Calculated properties

Compound, Space group, Functional, Result
AlRh5Mn2B2, "P4/mbm, no. 127", DFT (r2SCAN), magnetization M 0.00 μB/atom
AuCu3-type Ga3Np, -, DFT (r2SCAN), imaginary part of the interband dielectric function at 0.5 eV 82; imaginary part of the interband dielectric function at 0.75 eV 51; imaginary part of the interband dielectric function at 1 eV 35; imaginary part of the interband dielectric function at 1.25 eV 35; imaginary part of the interband dielectric function at 1.5 eV 31; imaginary part of the interband dielectric function at 2 eV 36
UB2, P6/mmm, DFT (r2SCAN), imaginary part of the interband dielectric function at 3 eV 15; imaginary part of the interband dielectric function at 5 eV 11
YPd6Zn, P4/mmm, DFT (r2SCAN), wavelength of the dip in reflectivity 610 nm; reflectance at the local minimum of the reflection spectrum 47 %
LaGd3O4Br4, Amm2, r2SCAN+rVV10 shifted to the HSE06 gap, RI at 589 nm (along a) 2.07; RI at 589 nm (along b) 2.07; refractive index nc at 589 nm 2.00
Fe4Ta4Si7, "I4/mmm, no. 139", DFT (r2SCAN), shear modulus 132 GPa; E 326 GPa; Poisson's coefficient ν 0.24; ρ 9.69 g/cc; K 208 GPa; elastic anisotropy index Aᵁ 0.07
CoZn, P4/mmm, DFT (r2SCAN), magnitude of the Zn quadrupole coupling constant 12.5 MHz; highest nuclear quadrupole resonance frequency of zinc 3.75 MHz
AcIrBeN, P4/nmm, DFT (r2SCAN), average partial charge on actinium by Bader partitioning 1.96 e; average partial charge on iridium by Bader partitioning -1.50 e; average partial charge on beryllium by Bader partitioning 1.61 e; average partial charge on nitrogen by Bader partitioning -2.08 e
Al2Ga6Sc, "P2_1/c, no. 14", DFT (r2SCAN), CIE L* 88; a* 1; CIE b* 1; colour coordinate C* (CIELAB) 2
Pd2MgP, "Pnma, no. 62", DFT (r2SCAN), imaginary part of the interband dielectric function at 3 eV 10; imaginary part of the interband dielectric function at 5 eV 7.0
La2Ni4Sn3Ge, P-4m2, DFT (r2SCAN), ρ 7.99 g/cc
C4H5N3O5, "Cmc2_1, no. 36", r2SCAN+rVV10, average Bader volume of C 5.3 Å³; average Bader volume of H 2.0 Å³; average Bader volume of O 16.1 Å³; average Bader volume of N 14.0 Å³
PtFe5Ti6, "Cmmm, no. 65", DFT (r2SCAN), product of resistivity and electron mean free path along the least favourable axis 12.4 ×10⁻¹⁶ Ω m²; transport spin polarization Pt 70 %
SnIn5Ca2, "Pbam, no. 55", DFT (r2SCAN), DOS(EF) 0.45 per eV per atom
Ba2EuNpO6, P-1, r2SCAN+U, "number of electrons in occupied 6d states per Np atom 1.6; neptunium 6d band centre (filled states only, Fermi level at zero) -4.96 eV; number of electrons in occupied 5f states per Np atom 3.6; neptunium 5f band centre (filled states only, Fermi level at zero) -3.09 eV; number of electrons in occupied 2p states per O atom 4.8; oxygen 2p band centre (filled states only, Fermi level at zero) -3.93 eV"
RhNi6Mo, "Fmmm, no. 69", DFT (r2SCAN), magnetization M 0.00 μB/atom
CuP4O11, P-1, DFT (r2SCAN), Pugh ratio (K/G) 1.18; longitudinal sound velocity 4.86 km/s; shear sound velocity 3.07 km/s; average speed of sound 3.38 km/s; characteristic Debye temperature Θ 435 K; κ_min 1.1 W/m-K
PuNpCsCl6, "C2/c, no. 15", r2SCAN+rVV10, magnetization M 0.00 μB/atom
La2Ir3Ge5, Ibam, DFT (r2SCAN), imaginary part of the interband dielectric function at 0.5 eV 56; imaginary part of the interband dielectric function at 0.75 eV 29; imaginary part of the interband dielectric function at 1 eV 22; imaginary part of the interband dielectric function at 1.25 eV 27; imaginary part of the interband dielectric function at 1.5 eV 18; imaginary part of the interband dielectric function at 2 eV 15
Zn8Pt2Ir, "Immm, no. 71", DFT (r2SCAN), average partial charge on iridium by Bader partitioning -1.12 e; average partial charge on platinum by Bader partitioning -1.13 e; average partial charge on zinc by Bader partitioning 0.42 e
Sn3AgCu4La2, "P-4m2, no. 115", DFT (r2SCAN), σ_abs/V for a small spherical nanoparticle in water at λ = 400–700 nm 19 μm²/μm³; σ_abs/V for a small spherical nanoparticle in water at λ = 700–1350 nm 6.4 μm²/μm³
ZrCuF6, "P-1, no. 2", DFT (r2SCAN), principal EFG component Vzz at the Cu site -26.9 ×10²¹ V/m²; copper electric field gradient (EFG) asymmetry parameter 0.06; magnitude of the Cu quadrupole coupling constant 143 MHz; highest nuclear quadrupole resonance frequency of copper 71.7 MHz; principal EFG component Vzz at the Zr site -8.23 ×10²¹ V/m²; zirconium electric field gradient (EFG) asymmetry parameter 0.09
Zn9Cu3Ba, "C2/m, no. 12", DFT (r2SCAN), imaginary part of the interband dielectric function at 3 eV 10; imaginary part of the interband dielectric function at 5 eV 4.4
CuBaF5, "C2/m, no. 12", DFT (r2SCAN), shear modulus 33.2 GPa; E 83.8 GPa; Poisson's coefficient ν 0.26; ρ 5.17 g/cc; K 55.1 GPa; elastic anisotropy index Aᵁ 1.7